Simulation summary

Within r2SCAN meta-GGA, a (0001) thin film of Ta5Mo2 intermetallic (~13 Å slab cut parallel to {111} of the cubic parent structure, with V occupying the outermost Ta sites) is found to have a magnetic moment of 0.43 μB per atom.
Within DFT-LDA, the (100) surface plane of ZrTiSn intermetallic (space group No. 139) (7.9-Å-thick slab) is found to have a magnetic moment of 0.26 μB per atom.
A (110) thin film of FeIr4Zn intermetallic (roughly 8 Å in thickness, outermost Fe sites occupied by Os) was studied in BEEF-vdW, where its magnetic moment equals 0.16 μB per atom.
FeCo8 intermetallic (space group No. 12) was studied in DFT (PBEsol), where its magnetic moment equals 1.71 μB per atom.